DFT results

The recoil ejection of HfBr2 from the surface of (-111) facet of monoclinic HfO₂, bare before replacement of O by 2 Br at 5.3 nm⁻² (kick along the outward normal to the group HfBr2 as a whole, which has 3 Hf-Br and 1 Hf-O bonds to the surface and whose Hf lies 2.07 Å below the highest atom, 1.31 nm² cell at 0 K) was studied in HSE06 on r²SCAN geometries (remark: not checked against measurements), where its energy cost of removing a neutral HfBr₂ group with both fragment and surface held rigid equals 11.04 eV. Within r²SCAN, the recoil ejection of OH from the surface of amorphous SiO₂ with 2.1 OSiMe3 and 2.1 OH groups per nm² (kick along the outward normal to the group OH as a whole, which has 1 O-Si bond to the surface and whose O lies 4.09 Å below the highest atom, 1.45 nm² cell at 0 K) (remark: not checked against measurements; a learned potential made the glass) is found to have an energy cost of removing a neutral OH group with both fragment and surface held rigid of 6.06 eV. Within r²SCAN, the recoil ejection of F from the surface of AlN(0001) with an F to top-Al ratio of 3:4 (kick along the outward normal to the F atom, which has 2 F-Al bonds to the surface and lies 0.49 Å below the highest atom, 1.00 nm² cell at 0 K) (remark: not checked against measurements) is found to have an unrelaxed removal energy of neutral F (all atoms fixed) of 7.14 eV. Within r²SCAN, the recoil ejection of H from the surface of initially clean W(110) surface with H at a coverage of 14.2 × 10¹⁴ cm⁻² (kick along the outward normal to the H atom, which has 3 H-W bonds to the surface and is outermost, 0.85 nm² cell at 0 K) (remark: this method missed its lab check on differences between elements' cohesive energies) is found to have an unrelaxed removal energy of neutral H (all atoms fixed) of 3.13 eV. Within RPBE on r²SCAN geometries, the recoil ejection of SiI from the surface of H-terminated Si(100)-(2×1) (initially one H per dimer atom) with 1.7 H atoms per nm² replaced by I (kick along the outward normal to the group SiI as a whole, which has 3 Si-Si bonds to the surface and whose Si lies 2.28 Å below the highest atom, 1.18 nm² cell at 0 K) (remark: the same calculation in r2SCAN missed its lab check on differences between elements' cohesive energies) is found to have an energy cost of removing a neutral SiI group with both fragment and surface held rigid of 5.64 eV. Within r²SCAN+rVV10 on r²SCAN geometries, the recoil ejection of GeO from the surface of O-modified Ge(100) (6.3 O atoms/nm² added to the clean p(2×2) buckled-dimer surface) (kick along the outward normal to the group GeO as a whole with ligands that it shared with its neighbours, which has 1 Ge-O and 1 O-Ge bonds to the surface and whose Ge is outermost, 1.28 nm² cell at 0 K) (remark: the same calculation in r2SCAN missed its lab check on differences between elements' cohesive energies) is found to have an energy cost of removing a neutral GeO group with both fragment and surface held rigid of 5.90 eV. Within PBEsol on r²SCAN geometries, the recoil ejection of Si from the surface of bare NiSi(010), in the setting Pnma, whose b is the shortest axis (kick along the outward normal to the Si atom, which has 4 Si-Ni and 1 Si-Si bonds to the surface and lies 0.01 Å below the highest atom, 1.13 nm² cell at 0 K) (remark: not checked against measurements) is found to have an unrelaxed removal energy of neutral Si (all atoms fixed) of 6.63 eV. Within PBEsol on r²SCAN geometries, the recoil ejection of F from the surface of bixbyite In₂O₃(111) fluorinated with 3.4 bridging F per nm² (kick along the outward normal to the F atom, which has 3 F-In bonds to the surface and lies 0.32 Å below the highest atom, 1.78 nm² cell at 0 K) (remark: not checked against measurements) is found to have an unrelaxed removal energy of neutral F (all atoms fixed) of 5.62 eV. Within r²SCAN, the recoil ejection of H2S from the surface of zinc-blende ZnS(110), with one H2S for each top Zn, a third of them split into SH and H (kick along the outward normal to the group H2S as a whole, which has 1 S-Zn bond to the surface and whose S lies 0.76 Å below the highest atom, 1.22 nm² cell at 0 K) (remark: not checked against measurements) is found to have an energy cost of removing a neutral H₂S group with both fragment and surface held rigid of 0.94 eV. Within r²SCAN, the recoil ejection of SiH from the surface of (2×1)-reconstructed Si₀.₅Ge₀.₅(100) surface with every dimer atom capped by a single H (kick along the outward normal to the group SiH as a whole, which has 2 Si-Ge and 1 Si-Si bonds to the surface and whose Si lies 1.50 Å below the highest atom, 1.22 nm² cell at 0 K) (remark: not checked against measurements) is found to have an energy cost of removing a neutral SiH group with both fragment and surface held rigid of 6.76 eV. Within RPBE on r²SCAN geometries, the recoil ejection of AlF from the surface of initially clean Al(111) surface with F at a coverage of 7.3 × 10¹⁴ cm⁻² (kick along the outward normal to the group AlF as a whole, which has 3 Al-F bonds to the surface and whose Al lies 1.58 Å below the highest atom, 0.83 nm² cell at 0 K) (remark: the same calculation in r2SCAN missed its lab check on differences between elements' cohesive energies) is found to have an energy cost of removing a neutral AlF group with both fragment and surface held rigid of 5.43 eV. The recoil ejection of F from the surface of (-111) facet of monoclinic ZrO₂, bare before replacement of O by 2 F at 0.8 nm⁻² (kick along the outward normal to the F atom, which has 2 F-Zr bonds to the surface and lies 0.18 Å below the highest atom, 1.33 nm² cell at 0 K) was studied in r²SCAN (remark: not checked against measurements), where its unrelaxed removal energy of neutral F (all atoms fixed) equals 7.21 eV. Within HSE06 on r²SCAN geometries, the recoil ejection of O from the surface of rearranged form of fluorinated wurtzite ZnO(10-10), with F (kick along the outward normal to the O atom, which has 4 O-Zn bonds to the surface and lies 1.75 Å below the highest atom, 1.34 nm² cell at 0 K) (remark: not checked against measurements) is found to have an unrelaxed removal energy of neutral O (all atoms fixed) of 6.73 eV. The recoil ejection of ZnCl from the surface of rearranged form of amorphous InGaZnO4 with OH, then modified (OH replaced by Cl: 6.9 per nm²) (kick along the outward normal to the group ZnCl as a whole with ligands that it shared with its neighbours, which has 3 Zn-O, 1 Zn-Cl and 2 Cl-Zn bonds to the surface and whose Zn lies 1.70 Å below the highest atom, 1.16 nm² cell at 0 K) was studied in RPBE on r²SCAN geometries (remark: not checked against measurements; a learned potential made the glass), where its energy cost of removing a neutral ZnCl group with both fragment and surface held rigid equals 6.42 eV. Within RPBE on r²SCAN geometries, the recoil ejection of Mo from the surface of initially bare Mo(100), then modified (added S: 7.6 per nm²) (kick along the outward normal to the Mo atom, which has 9 Mo-Mo and 4 Mo-S bonds to the surface and lies 1.25 Å below the highest atom, 0.79 nm² cell at 0 K) (remark: the same calculation in r2SCAN missed its lab check on differences between elements' cohesive energies) is found to have an unrelaxed removal energy of neutral Mo (all atoms fixed) of 6.62 eV. The recoil ejection of MoO2 from the surface of monolayer of MoS₂ with S replaced by O at 2.9 per nm² (kick along the outward normal to the group MoO2 as a whole with ligands that it shared with its neighbours, which has 4 Mo-S and 4 O-Mo bonds to the surface and whose Mo lies 1.66 Å below the highest atom, 1.40 nm² cell at 0 K) was studied in PBEsol on r²SCAN geometries (remark: not checked against measurements), where its energy cost of removing a neutral MoO₂ group with both fragment and surface held rigid equals 17.68 eV. Within RPBE on r²SCAN geometries, the recoil ejection of Ga(OH) from the surface of GaAs(110), with one OH on each top Ga and one H on each top As (kick along the outward normal to the group Ga(OH) as a whole, which has 3 Ga-As bonds to the surface and whose Ga lies 1.94 Å below the highest atom, 1.35 nm² cell at 0 K) (remark: not checked against measurements) is found to have an energy cost of removing a neutral Ga(OH) group with both fragment and surface held rigid of 3.21 eV. Within r²SCAN+rVV10 on r²SCAN geometries, the recoil ejection of Al2Cl5 from the surface of hydroxylated α-Al2O3(0001), with 15.3 bridging OH per nm², then modified (OH replaced by Cl: 15.3 per nm²) (kick along the outward normal to the group Al2Cl5 as a whole, which has 2 Al-Cl bonds to the surface and whose Al lies 1.71 Å below the highest atom, 1.37 nm² cell at 0 K) (remark: not checked against measurements) is found to have an energy cost of removing a neutral Al₂Cl₅ group with both fragment and surface held rigid of 5.31 eV. The recoil ejection of N from the surface of clean (10-10) surface of GaN (kick along the outward normal to the N atom, which has 4 N-Ga bonds to the surface and lies 0.91 Å below the highest atom, 0.99 nm² cell at 0 K) was studied in HSE06 on r²SCAN geometries (remark: not checked against measurements), where its unrelaxed removal energy of neutral N (all atoms fixed) equals 8.24 eV.